Relaxed structures from a DFT study of interstitial Li at the Ga core of the perfect 60° dislocation in GaAs (F-43m)

They can include metastable forms and reference structures, such as a clean host or a free molecule. Learned potentials proposed many of the starting structures, and made any amorphous part.

The defect in the dipole's cell (As288Ga288Li, charge -1), relaxed in r2SCAN:
577
Lattice="18.9511 -19.7375 -0.8986 22.6495 19.7375 0.508 0 0 16.0337" pbc="T T T"
As 24.831 -0.426 -0.218
As 23.016 -3.702 0.013
Ga 18.331 -2.879 0
Ga 25.325 -2.863 0.021
Ga 23.178 -6.165 0.141
As 16.097 -3.755 0.086
As 20.646 -16.853 0.2
Ga 23.025 -16.02 0.201
As 23.187 -13.553 0.233
Ga 25.551 -12.76 0.249
As 25.605 -10.269 0.229
Ga 20.922 -9.449 0.221
As 20.871 -6.988 0.162
As 27.957 -6.911 0.204
Ga 16.262 -6.196 0.223
As 30.346 -3.427 0.184
Ga 16.115 -16.037 0.263
As 16.269 -13.582 0.325
Ga 18.572 -12.74 0.264
As 18.619 -10.284 0.266
Ga 27.951 -9.431 0.268
Ga 30.3 -5.98 0.267
Ga 14.061 -9.485 0.387
As 14.007 -7.062 0.39
Ga 11.644 -3.022 0.415
As 11.138 -0.647 0.384
As 11.778 -10.294 0.514
Ga 32.902 -2.731 0.471
Ga 9.471 -6.373 0.622
As 40.452 -0.435 0.624
As 7.159 -7.054 0.729
As 9.469 -3.989 0.744
As 33.544 -0.319 0.679
Ga 35.946 0.442 0.662
As 36.455 2.871 0.835
Ga 5.172 -2.852 0.875
Ga 1.214 0.447 1.027
Ga 32.13 3.954 1.028
Ga 34.434 7.034 0.965
As 5.715 -0.436 1.07
Ga 8.137 0.333 1.065
As 8.822 2.747 1.137
As 32.123 6.348 1.074
As 29.889 3.122 1.241
As 11.312 6.007 1.25
Ga 29.812 10.273 1.175
Ga 11.355 3.455 1.265
Ga 13.647 6.93 1.326
Ga 27.566 7.066 1.302
As 13.653 9.453 1.27
As 27.519 9.492 1.288
Ga 16.001 10.272 1.341
As 16.066 12.758 1.333
Ga 25.327 13.601 1.346
As 18.4 6.153 1.414
As 25.313 6.186 1.38
Ga 20.707 6.983 1.417
As 20.665 9.445 1.381
Ga 22.97 10.283 1.362
As 23.026 12.74 1.382
Ga 18.427 13.558 1.384
As 18.634 16.02 1.433
As 25.504 16.051 1.418
As 14.44 -0.544 1.545
As 16.247 2.837 1.468
As 23.219 2.862 1.532
Ga 18.55 3.688 1.504
Ga 25.461 3.739 1.464
Ga 21.007 16.867 1.452
Ga 16.666 0.387 1.673
As 21.374 -0.435 1.76
As 28.288 -0.35 1.797
Ga 23.638 0.423 1.759
As 19.517 -3.714 2.025
Ga 21.793 -2.877 1.989
As 26.607 -3.649 2.066
Ga 14.928 -2.93 2.072
Ga 28.958 -2.762 2.121
Ga 30.304 0.887 2.08
As 17.208 -16.878 2.249
Ga 19.539 -16.018 2.215
Ga 22.037 -12.73 2.238
As 22.09 -10.264 2.227
Ga 24.42 -9.447 2.223
As 17.416 -7.014 2.227
As 24.387 -6.971 2.16
Ga 19.693 -6.169 2.158
Ga 26.714 -6.127 2.186
As 19.708 -13.56 2.259
Ga 15.171 -12.734 2.346
As 29.115 -10.312 2.292
Ga 17.476 -9.461 2.276
As 31.475 -6.882 2.301
As 15.193 -10.298 2.375
Ga 12.865 -6.269 2.413
Ga 33.86 -6.131 2.432
As 12.747 -3.856 2.399
Ga 10.632 -9.529 2.543
As 34.039 -3.657 2.468
Ga 36.476 -2.865 2.546
As 10.609 -7.128 2.599
As 37.051 -0.443 2.624
Ga 39.405 0.422 2.642
Ga 32.622 0.715 2.735
Ga 6.072 -6.204 2.756
Ga 8.461 -3.092 2.79
As 6.159 -3.772 2.854
Ga 35.446 3.781 2.867
As 35.531 6.206 2.948
As 2.28 -0.407 3.033
As 33.158 3.08 3.007
As 9.05 -0.725 3.092
Ga 4.655 0.441 3.069
As 5.205 2.87 3.102
Ga 7.652 3.624 3.135
Ga 30.989 7.101 3.113
As 7.757 6.117 3.16
Ga 10.136 6.896 3.232
As 30.959 9.507 3.156
As 12.664 2.708 3.309
Ga 28.812 3.85 3.349
As 28.721 6.276 3.285
Ga 12.485 10.327 3.255
Ga 26.386 10.321 3.293
As 26.42 12.755 3.332
Ga 13.144 0.236 3.428
Ga 14.983 3.64 3.427
As 14.873 6.128 3.356
As 21.878 6.161 3.426
Ga 17.203 6.969 3.402
Ga 24.159 7.005 3.385
As 17.176 9.445 3.358
As 24.109 9.457 3.358
Ga 19.506 10.265 3.383
As 19.571 12.73 3.39
Ga 21.9 13.568 3.392
As 22.103 16.026 3.45
Ga 24.436 16.899 3.436
As 19.764 2.86 3.531
As 26.613 2.907 3.471
Ga 22.041 3.703 3.516
As 17.892 -0.445 3.72
Ga 20.152 0.412 3.716
As 24.848 -0.423 3.805
Ga 27.091 0.492 3.786
As 23.013 -3.704 4.02
Ga 18.329 -2.88 4.006
Ga 25.32 -2.862 4.029
Ga 23.175 -6.167 4.148
As 16.095 -3.756 4.093
As 20.649 -16.853 4.213
Ga 23.026 -16.021 4.211
As 23.188 -13.554 4.242
As 25.605 -10.27 4.238
Ga 20.922 -9.451 4.229
As 20.869 -6.99 4.17
As 27.957 -6.911 4.213
Ga 16.26 -6.198 4.231
As 30.348 -3.422 4.191
Ga 16.121 -16.037 4.27
As 16.274 -13.582 4.333
Ga 25.551 -12.76 4.258
Ga 18.575 -12.741 4.272
As 18.619 -10.285 4.274
Ga 27.951 -9.429 4.277
Ga 30.301 -5.972 4.273
Ga 14.057 -9.49 4.395
As 14.005 -7.065 4.398
Ga 11.644 -3.019 4.424
As 11.138 -0.644 4.393
As 11.774 -10.303 4.523
Ga 32.919 -2.752 4.461
Ga 9.471 -6.369 4.63
As 33.664 -0.373 4.602
As 40.459 -0.435 4.65
Ga 36.018 0.429 4.637
As 7.158 -7.046 4.736
As 9.47 -3.986 4.752
As 36.467 2.866 4.842
Ga 5.171 -2.852 4.883
Ga 1.217 0.447 5.045
Ga 34.422 7.023 4.978
As 5.711 -0.435 5.078
Ga 8.135 0.333 5.073
As 8.821 2.747 5.145
Ga 32.082 3.92 5.065
As 32.113 6.323 5.089
Ga 29.808 10.282 5.179
As 29.896 2.979 5.349
Ga 11.354 3.454 5.274
As 11.312 6.007 5.258
Ga 13.647 6.929 5.336
Ga 27.552 7.095 5.274
As 13.654 9.451 5.282
As 27.511 9.513 5.277
As 16.064 12.757 5.35
As 18.401 6.154 5.421
As 25.31 6.183 5.381
Ga 20.709 6.983 5.424
As 20.666 9.445 5.388
Ga 16.001 10.273 5.354
Ga 22.971 10.284 5.367
As 23.025 12.742 5.389
Ga 18.425 13.557 5.397
Ga 25.328 13.598 5.353
As 18.634 16.019 5.449
As 25.503 16.05 5.426
As 16.249 2.838 5.475
As 23.211 2.864 5.535
Ga 18.552 3.688 5.508
Ga 25.458 3.732 5.467
Ga 21.007 16.868 5.464
As 14.444 -0.542 5.553
Ga 16.672 0.388 5.679
Ga 23.602 0.422 5.747
As 21.348 -0.44 5.757
As 28.329 -0.345 5.83
As 19.51 -3.717 6.031
Ga 21.784 -2.881 5.991
As 26.595 -3.659 6.07
Ga 14.93 -2.929 6.08
Ga 28.936 -2.744 6.115
Ga 19.536 -16.021 6.226
Ga 22.034 -12.733 6.247
As 22.087 -10.269 6.236
Ga 24.416 -9.452 6.231
As 17.414 -7.015 6.235
As 24.38 -6.979 6.167
Ga 19.691 -6.172 6.166
Ga 26.704 -6.131 6.191
As 17.205 -16.88 6.261
As 19.706 -13.563 6.269
As 29.115 -10.311 6.3
Ga 17.475 -9.462 6.283
As 31.474 -6.876 6.309
Ga 15.172 -12.734 6.352
As 15.193 -10.299 6.383
Ga 12.867 -6.266 6.42
Ga 33.856 -6.121 6.448
As 12.748 -3.853 6.407
Ga 10.633 -9.522 6.549
As 34.031 -3.645 6.488
As 10.611 -7.122 6.607
Ga 36.469 -2.86 6.557
Ga 32.693 0.633 6.584
Ga 30.328 0.777 6.574
As 37.033 -0.439 6.654
Ga 39.39 0.419 6.664
Ga 6.072 -6.204 6.765
Ga 8.461 -3.092 6.798
As 6.159 -3.772 6.862
Ga 35.44 3.777 6.872
As 2.279 -0.408 7.05
As 33.173 3.032 7
As 35.536 6.203 6.954
As 9.05 -0.724 7.1
Ga 4.654 0.441 7.082
As 5.206 2.869 7.113
Ga 7.652 3.624 7.144
Ga 30.975 7.119 7.106
As 7.758 6.117 7.169
Ga 10.136 6.897 7.241
As 30.96 9.522 7.16
As 12.665 2.708 7.317
Ga 28.775 3.971 7.259
As 28.683 6.368 7.273
Ga 12.484 10.331 7.264
Ga 26.389 10.315 7.301
As 26.421 12.751 7.341
Ga 13.145 0.237 7.435
Ga 14.985 3.64 7.436
As 14.875 6.127 7.365
As 21.88 6.161 7.433
Ga 17.204 6.968 7.411
Ga 24.161 7.007 7.385
As 17.177 9.445 7.369
As 24.109 9.459 7.365
Ga 19.508 10.266 7.392
As 19.571 12.731 7.402
Ga 21.9 13.568 7.402
Ga 24.435 16.898 7.446
As 19.761 2.86 7.539
As 26.617 2.91 7.466
Ga 22.037 3.703 7.52
As 22.101 16.026 7.462
As 17.893 -0.444 7.731
Ga 20.153 0.412 7.727
Ga 26.989 0.457 7.702
As 24.763 -0.434 7.8
As 22.995 -3.714 8.026
Ga 18.331 -2.879 8.015
Ga 25.293 -2.865 8.016
As 16.096 -3.755 8.102
As 20.646 -16.856 8.224
Ga 23.024 -16.022 8.221
As 25.604 -10.271 8.246
Ga 20.918 -9.455 8.238
As 20.863 -6.996 8.179
As 27.955 -6.912 8.217
Ga 16.262 -6.196 8.24
Ga 23.168 -6.175 8.154
As 30.345 -3.41 8.178
Ga 16.115 -16.04 8.28
As 16.27 -13.586 8.341
As 23.187 -13.555 8.251
Ga 25.551 -12.761 8.267
Ga 18.571 -12.743 8.281
As 18.615 -10.288 8.282
Ga 27.95 -9.43 8.284
Ga 30.295 -5.961 8.276
Ga 14.061 -9.484 8.402
As 14.008 -7.06 8.407
Ga 11.644 -3.018 8.432
As 11.139 -0.643 8.401
As 11.779 -10.29 8.529
Ga 32.929 -2.693 8.478
Ga 9.472 -6.368 8.638
As 33.601 -0.305 8.645
As 7.159 -7.045 8.745
As 40.441 -0.433 8.673
Ga 35.964 0.426 8.663
As 9.471 -3.985 8.76
As 36.464 2.858 8.845
Ga 5.172 -2.852 8.892
Ga 32.103 3.965 9.02
Ga 34.43 7.039 8.976
As 5.715 -0.436 9.088
Ga 8.138 0.333 9.083
Ga 1.206 0.445 9.062
Ga 30.24 0.854 9.134
As 32.119 6.358 9.078
As 8.823 2.748 9.154
Ga 29.809 10.283 9.188
As 29.832 3.235 9.287
Ga 11.356 3.455 9.283
As 11.313 6.008 9.267
Ga 13.649 6.93 9.345
Ga 27.546 7.103 9.3
As 13.655 9.453 9.289
As 27.51 9.519 9.299
Ga 25.446 3.738 9.44
As 18.403 6.153 9.43
As 25.306 6.189 9.39
Ga 20.71 6.983 9.431
As 20.668 9.445 9.397
Ga 16.002 10.276 9.364
Ga 22.973 10.283 9.376
As 23.027 12.74 9.397
As 16.064 12.763 9.362
Ga 18.426 13.561 9.408
Ga 25.329 13.597 9.361
As 25.505 16.048 9.435
As 16.249 2.837 9.484
As 23.204 2.866 9.544
Ga 18.552 3.687 9.518
As 18.628 16.023 9.463
Ga 21.001 16.868 9.476
As 14.443 -0.543 9.562
Ga 16.671 0.388 9.689
As 21.345 -0.44 9.779
As 28.202 -0.33 9.8
Ga 23.597 0.426 9.771
As 19.511 -3.719 10.043
Ga 21.785 -2.881 10.003
Ga 28.872 -2.756 10.048
As 26.56 -3.664 10.069
Ga 14.93 -2.929 10.089
Ga 19.532 -16.022 10.236
As 22.085 -10.269 10.244
Ga 24.415 -9.454 10.239
As 17.412 -7.019 10.244
As 24.377 -6.98 10.175
Ga 19.689 -6.174 10.176
Ga 26.701 -6.137 10.193
As 17.199 -16.883 10.27
As 19.704 -13.564 10.277
Ga 22.033 -12.734 10.256
As 29.116 -10.31 10.308
Ga 17.471 -9.467 10.292
As 31.477 -6.872 10.307
Ga 15.158 -12.746 10.357
As 15.188 -10.307 10.39
Ga 12.867 -6.266 10.429
As 12.748 -3.853 10.415
Ga 33.858 -6.109 10.459
As 34.022 -3.63 10.501
Ga 32.354 0.708 10.539
Ga 10.633 -9.523 10.557
As 10.61 -7.123 10.616
Ga 36.458 -2.855 10.572
As 36.984 -0.428 10.683
Ga 39.36 0.42 10.688
Ga 6.073 -6.204 10.774
Ga 8.463 -3.092 10.807
As 6.16 -3.772 10.871
Ga 35.407 3.751 10.858
As 33.115 3.022 10.975
As 35.517 6.185 10.953
As 9.053 -0.725 11.109
As 2.281 -0.411 11.058
Ga 4.656 0.44 11.09
As 5.206 2.869 11.122
Ga 30.982 7.112 11.112
Ga 7.653 3.624 11.153
As 7.758 6.117 11.177
Ga 10.137 6.897 11.25
As 30.959 9.517 11.169
As 12.666 2.708 11.326
Ga 28.731 3.955 11.291
As 28.688 6.358 11.303
Ga 12.484 10.33 11.271
Ga 26.386 10.323 11.317
Ga 13.147 0.237 11.445
Ga 14.986 3.64 11.445
As 14.876 6.127 11.374
As 21.877 6.163 11.444
Ga 17.206 6.968 11.42
Ga 24.158 7.007 11.396
As 17.179 9.445 11.378
As 24.11 9.458 11.376
Ga 19.509 10.264 11.4
As 19.573 12.73 11.41
As 26.421 12.756 11.353
Ga 21.903 13.566 11.411
As 26.575 2.938 11.476
Ga 22.035 3.706 11.529
As 22.103 16.024 11.47
Ga 24.437 16.894 11.455
Li 30.113 -0.58 11.589
As 19.761 2.859 11.55
As 17.889 -0.445 11.744
Ga 20.148 0.412 11.742
Ga 27.009 0.524 11.741
As 24.798 -0.422 11.824
As 23.007 -3.706 12.039
Ga 18.33 -2.88 12.025
Ga 25.309 -2.854 12.043
As 16.096 -3.756 12.111
As 20.646 -16.855 12.231
Ga 23.025 -16.021 12.229
Ga 20.919 -9.453 12.246
As 20.867 -6.992 12.188
As 27.95 -6.909 12.225
Ga 16.261 -6.197 12.248
Ga 23.174 -6.169 12.165
As 30.325 -3.4 12.18
Ga 16.103 -16.04 12.281
As 16.263 -13.585 12.348
As 23.187 -13.554 12.259
Ga 25.551 -12.761 12.276
Ga 18.568 -12.743 12.287
As 18.616 -10.287 12.291
As 25.604 -10.269 12.254
Ga 27.951 -9.432 12.293
Ga 30.295 -5.99 12.277
Ga 14.061 -9.486 12.41
As 14.007 -7.063 12.415
Ga 11.645 -3.019 12.441
As 11.141 -0.643 12.41
As 11.778 -10.296 12.536
Ga 32.906 -2.699 12.496
Ga 9.472 -6.369 12.648
As 33.392 -0.253 12.611
As 40.444 -0.436 12.676
Ga 35.856 0.449 12.665
As 7.16 -7.047 12.755
As 9.471 -3.985 12.769
As 36.437 2.867 12.846
Ga 5.174 -2.854 12.901
Ga 32.129 3.951 13.021
Ga 34.433 7.032 12.981
As 5.718 -0.437 13.094
Ga 8.14 0.333 13.09
Ga 1.209 0.446 13.066
As 32.122 6.346 13.087
As 8.824 2.747 13.162
Ga 29.812 10.282 13.198
As 29.878 3.153 13.26
Ga 11.356 3.454 13.291
As 11.313 6.007 13.275
Ga 27.545 7.111 13.315
As 13.655 9.452 13.296
As 27.51 9.525 13.313
As 18.403 6.152 13.44
As 25.305 6.196 13.405
Ga 13.649 6.929 13.352
Ga 20.71 6.982 13.443
As 20.669 9.443 13.407
Ga 16.002 10.275 13.371
Ga 22.974 10.281 13.387
As 23.028 12.738 13.406
As 16.066 12.762 13.366
Ga 18.428 13.56 13.415
Ga 25.331 13.594 13.375
As 25.507 16.045 13.444
As 16.25 2.837 13.494
Ga 18.553 3.687 13.529
Ga 25.433 3.749 13.472
As 18.63 16.022 13.468
Ga 21.003 16.866 13.483
As 14.443 -0.543 13.572
As 23.199 2.867 13.558
Ga 16.671 0.388 13.701
As 21.351 -0.439 13.791
As 28.294 -0.338 13.803
Ga 23.603 0.428 13.781
Ga 21.789 -2.879 14.015
As 19.514 -3.716 14.052
As 26.603 -3.644 14.086
Ga 14.93 -2.93 14.098
Ga 19.528 -16.021 14.24
Ga 24.419 -9.447 14.248
As 24.386 -6.971 14.185
Ga 19.692 -6.17 14.184
Ga 26.714 -6.125 14.21
Ga 28.954 -2.767 14.15
Ga 30.249 0.982 14.229
As 17.19 -16.88 14.273
As 19.703 -13.562 14.284
Ga 22.033 -12.731 14.263
As 22.089 -10.265 14.252
As 29.116 -10.31 14.316
Ga 17.476 -9.461 14.301
As 17.415 -7.015 14.253
As 31.474 -6.869 14.321
Ga 15.171 -12.733 14.369
As 15.193 -10.297 14.4
Ga 12.867 -6.269 14.437
As 12.748 -3.855 14.424
Ga 33.857 -6.11 14.459
As 34.025 -3.626 14.502
Ga 10.635 -9.526 14.566
As 10.61 -7.126 14.624
Ga 36.461 -2.853 14.574
As 36.956 -0.421 14.656
Ga 39.347 0.423 14.673
Ga 6.073 -6.207 14.784
Ga 8.461 -3.093 14.816
Ga 32.59 0.728 14.768
As 6.159 -3.774 14.88
Ga 35.454 3.785 14.882
As 33.165 3.089 15.007
As 35.531 6.209 14.968
As 9.05 -0.726 15.118
As 2.289 -0.41 15.059
Ga 4.661 0.441 15.095
As 5.208 2.87 15.128
Ga 30.995 7.108 15.124
Ga 7.654 3.625 15.16
As 7.759 6.118 15.185
As 30.962 9.513 15.178
As 12.665 2.707 15.334
Ga 28.761 3.94 15.286
As 28.705 6.342 15.299
Ga 10.137 6.897 15.258
Ga 12.485 10.331 15.276
Ga 26.389 10.314 15.336
As 14.874 6.126 15.381
Ga 17.204 6.966 15.427
Ga 24.159 7.008 15.413
As 17.178 9.442 15.383
As 24.109 9.459 15.388
Ga 19.508 10.263 15.408
As 19.574 12.727 15.416
As 26.422 12.75 15.366
Ga 21.903 13.565 15.418
Ga 13.144 0.235 15.453
As 26.599 2.93 15.483
Ga 14.984 3.639 15.453
Ga 22.038 3.705 15.548
As 21.879 6.162 15.456
As 22.106 16.022 15.475
Ga 24.438 16.896 15.46
As 19.763 2.86 15.563
As 17.894 -0.444 15.754
Ga 20.154 0.413 15.755
Ga 27.051 0.52 15.788
